Simulation summary

Calculations on Hg3S2Te in I4/mmm, no. 139 with LDA yield a lowest zone-centre optic mode frequency (negative when imaginary) of 26.71 1/cm.
Calculations on a 2D sheet of Al2SeS (strained -1% along both in-plane axes) with r2SCAN yield a lowest zone-centre optic mode frequency (negative when imaginary) of 76.85 1/cm.
With SevenNet-0 (machine-learned potential), we obtain for Hf2TiNbN4 in Cmmm a lowest zone-centre optic mode frequency (negative when imaginary) of -80.51 1/cm.
Calculations on AlGa3Sb2As2 in P3m1, no. 156 with PET-OMat-S (machine-learned potential) yield a lowest zone-centre optic mode frequency (negative when imaginary) of 37.14 1/cm.